HSE03 gives monoclinic Hf3Zr2C2N3 [No. 12] a density of states within about 0.4 eV of the Fermi level of 0.196 states/eV per atom. PET-MAD-S 1.6 (machine-learned potential) predicts that monoclinic InHf2Zr3N4 [No. 12] has a bulk modulus of 165 GPa. DFT (LDA) predicts that a neutral O interstitial in BaCuAs [P213] (24-atom cell, from the pure elements) (remark: doubtful: it includes the strain energy of another functional's geometry) has a defect formation energy of -3.1 eV. hybrid DFT (HSE06) predicts that tetragonal Rb2K2OBr2 [No. 139] has an energy of formation of -1.5 eV/atom. DFT (PBEsol) gives a hexagonal Au2Sb(0001) slab [No. 194] (12.8 Å film) a work function of 4.8 eV. DFT (PBEsol) predicts that neutral As_i in orthorhombic CrAsSe [No. 29] (24-atom cell, from the pure elements) (remark: doubtful) has a defect formation energy of 1.8 eV. hybrid DFT (HSE06) gives orthorhombic BiSbV2O8 [No. 30] a volume of 13 Å³/atom. DFT (r2SCAN) gives neutral Al_Ti in tetragonal Ti2Al5 [No. 139] (35-atom cell, Ti-rich) a defect formation energy of -0.3 eV.